DFT results

[WC] TiHfCN (No. 156): DOS within ~0.2 eV of E_F = 0.402 states/eV per atom, ⟨v_F⟩ = 4.010 10⁵ m/s